According to DFT (r2SCAN), Fe3Cu3Sb2As (P-6, No. 174) (remark: not the ground state; without LO-TO splitting) has an ω_max(Γ) of 237 cm^-1.

According to DFT-LDA, YZrCu2Sn2 (P-6m2) has an enthalpy of formation of -0.54 eV atom⁻¹.

At the DFT (PBEsol) level, AgHg2GaTe4 (I-42m, No. 121) (biaxially strained by +1.2% in the (001) plane) (remark: without LO-TO splitting) shows an ω_max(Γ) of 191 cm^-1.

At the WC level, Nb4Ru (R-3m, No. 166) shows a DOS within ~0.4 eV of EF of 0.697 states/eV per atom.